Crystal & Space group & Theory & Shear modulus [GPa] & Young's modulus [GPa] \\
\hline
Ta$_3$CoB$_5$ & P$\bar{6}$2m, #189 & r²SCAN & 204 & 500 \\
Ta$_3$Re$_2$CoSi$_2$B & P$\bar{6}$2m, #189 & r²SCAN & 144 & 367 \\
Ni3Be2Zn2 & I4/mmm & r²SCAN & 83 & 213 \\
CsK$_2$LuNb$_2$O$_8$ & P$\bar{3}$, #147 & r²SCAN & 30 & 75 \\
Er$_2$Ir$_6$B & Fm$\bar{3}$m, #225 & GGA-PBEsol & 131 & 335 \\
Ti$_2$Si & I4/mcm, #140 & r²SCAN & 109 & 264 \\
Hf$_2$GaN & P6$_3$/mmc, #194 & r²SCAN & 112 & 276 \\
BeGa$_2$SnP$_4$ & I$\bar{4}$2m, #121 & r²SCAN & 56 & 138 \\
TaV$_2$Al & Fm$\bar{3}$m, #225 & r²SCAN & 92 & 230 \\
Mg$_2$IrAl$_2$ & P4/nmm, #129 & GGA-PBEsol & 30 & 79 \\
Zr$_2$Ta$_2$GaB$_6$ & P$\bar{6}$m2, #187 & r²SCAN & 169 & 407 \\
Ca$_2$MgP$_2$ & Cmc2$_1$, #36 & r²SCAN & 35 & 86 \\
MgB2C2 & Cmce & r²SCAN & 112 & 274 \\
HfTi$_2$Ta$_3$ & P3m1, #156 & r²SCAN & 35 & 95 \\
TiCrB$_3$ & Cmcm, #63 & r²SCAN & 227 & 497 \\
PrHS & P6$_3$/mmc, #194 & r²SCAN & 62 & 150 \\